Calculated properties

At the PET-MAD-S 1.6 (machine-learned potential) level, HfAuIn (space group Cmcm) shows an elastic Debye temperature of 138.6 K.
At the GGA-PBEsol level, TiSiC2 (space group P6_3mc) shows an elastic Debye temperature of 680.0 K.
At the GGA-PBEsol level, Cu2ZnPbO4 (space group C2/m) shows an elastic Debye temperature of 293.7 K.
At the PET-OMAD-S (machine-learned potential) level, GaAl2P3 (space group Imm2) shows an elastic Debye temperature of 465.1 K.
According to GGA-PBEsol, SrPbWO6 (space group P312) has an elastic Debye temperature of 284.1 K.
According to r²SCAN, Ca2ScBiO6 (space group R-3) has an elastic Debye temperature of 504.8 K.
At the DFT-LDA level, CaCdBr2 (space group R-3m) shows an elastic Debye temperature of 134.8 K.
According to GGA-PBEsol, BaRhInSn (space group R3m) has an elastic Debye temperature of 198.7 K.
According to GGA-PBEsol, NbNi5 (space group Cmmm) has an elastic Debye temperature of 477.4 K.
At the GGA-PBEsol level, Hg2Zn3S4Se (space group R3m) shows an elastic Debye temperature of 235.0 K.
According to GGA-PBEsol, LaGa3 (space group Pmmn) has an elastic Debye temperature of 257.1 K.
According to GGA-PBEsol, Bi4P2Se3S (space group Cm) has an elastic Debye temperature of 195.7 K.